RPBE//rev-vdW-DF2 predicts that the reaction Al(CH3)2Cl* + RuF5* → Al(CH3)2ClF* + RuF4* on Al/Ru-terminated RuAl(110) (remark: this method puts whole depositions too far uphill; an adsorbate has partly split) has a ΔE of reaction with adsorbates at infinite separation of -0.96 eV. optB88-vdW//rev-vdW-DF2 predicts that the reaction HfHCpN* → HfH(Cp)* + N* on Hf/N-terminated HfN(100) (remark: this method puts whole depositions too far uphill) has a ΔE of reaction with adsorbates at infinite separation of 2.47 eV. RPBE//rev-vdW-DF2 gives the reaction of adsorbed NH3 with adsorbed Cl to give adsorbed NH2 and adsorbed HCl on Ir(111) pre-covered with 7.8 Cl atoms per nm² (slab area 1.03 × 10⁻¹⁴ cm² per cell) (remark: not checked against measurements; the layer rearranges into a higher form than its reference, and a lower one may exist; the search may have missed a lower arrangement of the layer) a ΔE of reaction with adsorbates at infinite separation of 0.98 eV. optB88-vdW//rev-vdW-DF2 gives the dissociation of adsorbed NH3 to adsorbed NH2 and H on Mo(110) with 2.3 preadsorbed acetylacetonate ligands per nm² (1.75 nm² cell, acac: acetylacetonate) (remark: not checked against measurements; the layer rearranges into a lower form than its reference; the layer has a lower arrangement that the search missed) a ΔE of reaction with adsorbates at infinite separation of -0.46 eV.